Computed values

Crystal  Space group  System  Functional  Mean nearest-neighbour distance [Å]  Minimum first-shell distance around Ge [Å]  d_max from Ge to its first coordination shell [Å]
Mg2GeSiN4  Pc  +1.5% shear strain between [100] and [010]  r2SCAN  1.838  1.842  1.874